Computed values

crystal; case; method; time to peak potential energy [fs]; distance of the primary knock-on atom (PKA) from its initial position when the potential energy is highest [Å]; N–N distance of closest approach in the simulation cell [Å]; minimum N–Si distance reached in the cell [Å]; Si–Si distance of closest approach in the simulation cell [Å]
silicon nitride; Si knock-on, β-Si3N4 structure, bonded to 4 N, 182-atom cell at 0 K, kicked about 3° off [11-20], 25° from pointing at a bonded neighbour, on a line that passes 0.7 Å from the N atom 1.6 Å ahead, one trajectory after a recoil of 39.1 eV; r2SCAN molecular dynamics; 50.8; 2.52; 1.30; 1.22; 1.94